| Compound | Symmetry | System | measured | Functional | Remark | Result |
|---|---|---|---|---|---|---|
| Ir1 O3 Sr2 | #71 | - | - | r²SCAN-L | - | cell volume per atom 15.3 A^3/atom |
| Ba1 Ga1 Pd2 | #166 | - | - | optB88-vdW | - | heat of formation -0.67 eV per atom |
| Pt1 Rb2 S2 | #71 | - | - | GGA-PBEsol | - | ε$_{s}$ 9.2 |
| Hf6 Se1 Te3 | #38 | - | - | HSE12s | - | DOS within ~0.4 eV of E$_{F}$ 0.351 states/eV per atom |
| H1 Se2 Ta1 | #160 | - | - | rev-vdW-DF2 | without LO-TO splitting | top zone-centre optical mode 1274 cm-1 |
| Ge1 Si1 | #166 | -0.75% biaxial strain in the (0001) plane | - | r²SCAN | - | strain-induced change in total energy 1.773 meV per atom; avg. in-plane stress (+ = tension) -1.606 GPa |
| Ba6 O8 Zr1 | #225 | - | - | r²SCAN | - | cell volume per atom 20.9 A^3/atom |
| P2 Te4 Ti1 Zr3 | #6 | - | - | rev-vdW-DF2 | - | DOS within ~0.2 eV of E$_{F}$ 0.437 states/eV per atom |
| O6 Pd1 Sr2 Te1 | #12 | - | - | GGA-PBEsol | - | ε$_{s}$ 12.7 |
| Cu1 Ir1 N2 Sr2 | #47 | - | - | MACE-MPA-0 (machine-learned potential) | without LO-TO splitting | top zone-centre optical mode 594 cm-1 |
| WFe2Ni | I4/mmm | - | - | GGA-PBEsol | - | magnetic moment 0.67 μ_B/atom |
| KRbLi2ZrTe4 | P2 | - | - | DD-RSH-CAM | - | theoretical lowest direct band-gap energy E$_{dir}$ 3.022 eV |
| γ′-GaSe | R-3m | - | GaSe (ε): band gap 2.0 eV (298 K, direct) | LDA | - | theoretical band gap E$_{g}$ 0.66 eV |
| sodium tribromide (NaBr$_{3}$) | #2 | - | - | MS-PBEl | doubtful | effective mass of electrons 0.50 m0 |
| Hg1 S1 Se1 Zn1 | #160 | - | - | r²SCAN | - | effective mass of electrons 0.07 m0 |
| Hf2 Se3 Ta1 Te3 | #156 | -3% biaxial strain in the (0001) plane | - | r²SCAN+D3(BJ) | - | strain perpendicular to the (0001) plane 1.382 % |
| GdVO4 | P4/nbm | -3% uniaxial strain along [110], other dimensions held | - | GGA-PBEsol | - | magnetic moment 1.17 μ_B/atom |
| Fr1 Sc1 Se2 | #166 | - | - | HISS | - | theoretical lowest direct band-gap energy E$_{dir}$ 2.919 eV; hole effective mass (harmonic mean over directions) 0.439 m0; Voigt–Reuss–Hill shear modulus 26.78 GPa; E$_{Hill}$ 66.74 GPa; single-crystal elastic constant C11 78.80 GPa; single-crystal elastic constant C12 23.63 GPa |
| As2 Ge1 Sn1 Te4 Ti4 | #121 | at 6 GPa | - | r²SCAN+rVV10 | - | DOS within ~0.4 eV of E$_{F}$ 0.456 states/eV per atom |
| Ag1 Al1 Cd1 S3 | #8 | - | - | r²SCAN+SOC | - | effective mass of electrons 0.21 m0 |
| La1 Mg2 | #227 | on the lattice of Mg2Y | - | SevenNet-l3i5 (machine-learned potential) | without LO-TO splitting | top zone-centre optical mode 313 cm-1 |
| Ag4 Te4 Ti1 | #121 | - | - | r²SCAN+rVV10 | - | theoretical band gap E$_{g}$ 1.12 eV |
| BeAl2Te3Se | P1 | +3% uniaxial strain along [100] | - | r²SCAN | - | a 5.936 Å; lattice parameter b 5.718 Å; c-axis length 7.029 Å; ρ 4.474 g/cm3; average distance from each atom to its closest neighbor 2.419 Å; min. Te–1NN distance 2.482 Å |
| Mn3Pb | P63/mmc | - | - | SevenNet-0 (machine-learned potential) | - | single-crystal elastic constant C44 28.65 GPa; ν$_{H}$ 0.261; speed of sound (longitudinal, polycrystalline) 3.553 km s⁻¹; shear sound speed (polycrystalline) 2.021 km s⁻¹; Θ$_{D}$ (elastic) 260.8 K |
| aluminum niobate (AlNbO$_{4}$) | #14 | - | - | HSE | - | theoretical lowest direct band-gap energy E$_{dir}$ 3.243 eV |
| Hf2 Se4 Te2 Zr1 | #156 | at 1 GPa | - | r²SCAN+rVV10 | - | volume change -3.109 % |
| Cd1 Hg2 Te4 Zn1 | #156 | - | - | r²SCAN | - | a 4.550 Å; c-axis length 15.03 Å; ρ 6.713 g/cm3; average distance from each atom to its closest neighbor 2.772 Å |
| Ge2 Pb3 Sn5 | #44 | - | - | optB88-vdW | - | DOS within ~0.2 eV of E$_{F}$ 0.213 states/eV per atom |
| ferroelectric lithium niobate | #161 | at 6 GPa | LiNbO3 (R3c) at ambient pressure: optical gap 3.78 eV | r²SCAN | - | theoretical band gap E$_{g}$ 4.03 eV |
| Pt1 Se8 Sn1 Zr2 | #156 | +1% biaxial strain in the (0001) plane | - | LDA | doubtful: the gap is so narrow that the bands may be crossed or inverted | theoretical lowest direct band-gap energy E$_{dir}$ 0.810 eV |
| As1 Mn1 O1 Sc1 | #129 | +1% biaxial strain in the (001) plane | - | CHGNet 0.3.0 (machine-learned potential) | - | frequency of the lowest Γ-point optical mode (negative values denote imaginary frequencies) -38.18 cm-1 |
| RbMgAgTe2 | I-4m2 | -0.5% uniaxial strain along [001] | - | SCAN | - | cell volume per atom 31.6 A^3/atom |